Computed values

1. amorphous Sn67Si25W8 oxide: r2SCAN+rVV10 (remark: a learned potential made the glass) average Born dynamical charge of oxygen -1.95 e, average Born dynamical charge of silicon 3.41 e, average Born dynamical charge of tin 4.11 e, average Born dynamical charge of tungsten 5.38 e
2. amorphous As45Ge21Se34: r2SCAN (remark: a learned potential made the glass) static k value 13.140
3. amorphous Al22.2Zr14.8O63: r2SCAN+rVV10 (remark: a learned potential made the glass) high-frequency dielectric constant ε∞ 3.64, ε_static 14.6
4. amorphous In2O3, nickel interstitial defect (Ni_i), mean over sites: HSE06 (remark: this method missed its lab check; a learned potential made the glass; often inside a band) vertical defect level above Ev, charge state +2 to +3 -0.42 eV, vertical defect level below Ec, charge state +2 to +3 2.54 eV
5. amorphous nickel-titanium-aluminum-phosphorus (44 at.% Ni, 27 at.% Ti, 19 at.% Al and 10 at.% P): r2SCAN (remark: a learned potential made the glass; some cells are partly ordered) phonon heat capacity Cv(100 K) in the harmonic approximation 0.262 J/g·K, phonon heat capacity Cv(150 K) in the harmonic approximation 0.365 J/g·K, phonon heat capacity Cv(200 K) in the harmonic approximation 0.423 J/g·K, phonon heat capacity Cv(250 K) in the harmonic approximation 0.456 J/g·K, phonon heat capacity Cv(300 K) in the harmonic approximation 0.477 J/g·K, phonon heat capacity Cv(400 K) in the harmonic approximation 0.499 J/g·K
6. amorphous germanium-antimony-tellurium (35 at.% Ge, 32 at.% Sb and 33 at.% Te): r2SCAN+rVV10 (remark: a learned potential made the glass) phonon heat capacity Cv(500 K) in the harmonic approximation 0.231 J/g·K, phonon heat capacity Cv(600 K) in the harmonic approximation 0.232 J/g·K
7. amorphous Hf42Al34Ta24 oxide: r2SCAN (remark: a learned potential made the glass) static k value 15.489
8. amorphous Ge13Ga9Te78: HSE06 (remark: a learned potential made the glass) theoretical energy gap excluding band tails 1.312 eV
9. amorphous Ti28.5Bi5.8O65.7: r2SCAN+rVV10 (remark: a learned potential made the glass) 300 K min. thermal conductivity (Cahill-Pohl) 1.0 W/(m K), high-temperature k_min from the Cahill model 1.2 W/(m K), longitudinal acoustic (LA) sound velocity vLA 5.34 km/s, shear wave speed 2.82 km/s
10. amorphous Ta75N25: r2SCAN (remark: a learned potential made the glass; some cells are partly ordered; not converged) S(300 K) 4.9 μV K⁻¹
11. amorphous Ge40Si7Se53: r2SCAN+D3 (remark: a learned potential made the glass) formation energy per atom -0.174 eV per atom
12. amorphous In27.7Sn7Mg2.3Ga2O60.9: r2SCAN+rVV10 (remark: a learned potential made the glass) ρ 6.689 g cm⁻³, Young's modulus E 115.986 GPa, average cation CN 5.678, average bond length 2.128 Å, formation energy per atom -1.853 eV per atom
13. amorphous La52Al36Si12 oxide: r2SCAN (remark: a learned potential made the glass) formation energy per atom -3.417 eV per atom
14. amorphous Ta20.6Ge7.4Ba2.8O69.2: r2SCAN+rVV10 (remark: a learned potential made the glass) high-frequency dielectric constant ε∞ 3.86, ε_static 16.4
15. amorphous La2O3, substitutional gold on the lanthanum site (Au_La), mean over sites: HSE06 (remark: this method failed its lab check; a learned potential made the glass) E(+1/0) - E_VBM 0.74 eV, donor ionization energy (+1/0) 4.01 eV, acceptor ionization energy (0/−1) 2.10 eV, E_CBM - E(0/−1) 2.65 eV, E(−1/−2) - E_VBM 1.25 eV, E_CBM - E(−1/−2) 3.49 eV
16. amorphous Si57H43 at 1.873 g/cm³: r2SCAN+rVV10 (remark: a learned potential made the glass; this method failed its lab check; its conductivities tend to be low) Allen-Feldman thermal conductivity at 300 K 0.463 W/(m K), thermal diffusivity D at T = 300 K 0.269 mm²/s